Computed values

Crystal  Symmetry  Case  Theory  Remark  Full width at half maximum of the emission band at 0 K for hole capture at charge -3 [eV]
monoclinic HfO$_2$  P2$_1$/c  $\mathrm{Nb_{Hf}}$-$\mathrm{V_{O}}$, 4-coordinate O site, mean O–Hf bond length 2.20 Å, spin-only moments 1 μB (charge -2) and 2 μB (charge -3), charge -3 in a higher-lying local minimum  HISS  the host also self-traps holes; such values missed their lab check  0.44